1. PtPdGe (P4/nmm), (100) slab, 5.7 Å thick film: r²SCAN+SOC work function φ 4.87 eV
2. Ir₂Sc₃Mg, (110) thin film, approximately 9 Å thick, indexed in the ordered unit cell, with Pt on the outermost Ir sites: HSE (remark: doubtful: this k-mesh is coarse for a metal) work function φ 3.77 eV
3. FeTaTe₂ (P3m1), 2D slab, number of layers: 3: optB86b-vdW (remark: doubtful) work function φ 4.49 eV
4. W₃Ti (Fm3̄m), (110) slab, 11.1 Å thick film: HSE work function φ 4.89 eV
5. Mg4ZnSn3 (P4/mmm), (110) surface, 11.3 Å film: HISS work function φ 3.96 eV
6. Hf₄C₃N, (110) thin film, thickness ≈ 11 Å, indexed as {100} in the underlying cubic cell, O substituted for the outermost C: r²SCAN work function φ 2.73 eV
7. WMnAl₂O₈ (Cmmm), (100) slab, 9.3 Å thick film: GGA-PBEsol work function φ 7.28 eV
8. AlCo₂Ta₂ (P4/mbm), (100) slab, 13.6 Å thick film: r²SCAN+rVV10 work function φ 4.26 eV
9. Sc2HfGa (P4/mmm), (110) surface, 9.0 Å film: r²SCAN+SOC work function φ 3.70 eV
10. NbNiB2 (Pnma), (001) surface, 4.1 Å film: GGA-PBEsol work function φ 4.88 eV
11. Sc4AuGa3 (P4/mmm), (110) surface, 7.1 Å film: r²SCAN+D3(BJ)-ATM work function φ 3.99 eV
12. Rh₆VTi₅ (Immm), (001) slab, 18.1 Å thick film: r²SCAN work function φ 4.34 eV
13. ZnAgGd₂ (P4/mmm), (110) slab, 10.1 Å thick film: GGA-PBEsol work function φ 3.23 eV
14. CsCl-type PtSc, (110) slab, 9.2 Å thick film: GGA-PBEsol work function φ 3.69 eV
15. In₂Ti₆N (P3̄m1), (101̄0) slab, 5.1 Å thick film: HSE12s work function φ 4.12 eV
16. Zr₃CAs (Cmcm), (110) slab, 6.6 Å thick film: HISS work function φ 3.34 eV
17. Pt₂Co (I4₁/amd), (001) slab, 17.2 Å thick film: HSE work function φ 5.03 eV
18. Nb₂TiCN₂ (I4/mmm), (110) slab, 6.5 Å thick film: r²SCAN work function φ 2.95 eV
19. Ag2MoBr6 (R-3), sheet, 1 layer: LDA work function φ 5.98 eV
20. MnCuSrTe₃ (P2₁/m), (010) slab, 8.3 Å thick film: r²SCAN+rVV10 work function φ 4.59 eV
21. ZnCa₃Sr (Cm), (010) slab, 6.2 Å thick film: HSE work function φ 2.81 eV
22. ordered Ta₀.₅Nb₁.₅CN (P6̄m2), (112̄0) slab, 4.5 Å thick film: HSE work function φ 4.06 eV
23. Ni₂RuW (I4̄m2), (100) slab, 3.7 Å thick film: GAM work function φ 4.63 eV
24. Al₃Cu₂CoZrSc₂ (Amm2), (010) slab, 11.3 Å thick film: GGA-PBEsol work function φ 3.41 eV
25. Cu₃Ni₈ (C2/m), (100) slab, 3.8 Å thick film: GGA-PBEsol work function φ 4.93 eV
26. Heusler SnPd₂Y, (110) slab, 7.1 Å thick film: GGA-PBEsol work function φ 3.66 eV
27. MoVTaC₂ (R3m), (112̄0) slab, 9.1 Å thick film: N12 work function φ 3.59 eV
28. IrB (P4/nmm), (100) surface, 17.1 Å film: r²SCAN work function φ 5.01 eV
29. Zr3PdZn2 (P4/mmm), (110) surface, 9.4 Å film: r²SCAN work function φ 4.08 eV
30. InNiMg (Pnma), (010) slab, 10.7 Å thick film: HSE work function φ 3.90 eV
31. Sn₄AgPd₂ (R3̄m), (101̄1) slab, 11.2 Å thick film: r²SCAN+D3(BJ) work function φ 4.39 eV
32. D019 SnTi₃ (P6₃/mmc), (101̄1) slab, 6.9 Å thick film: r²SCAN-L work function φ 3.48 eV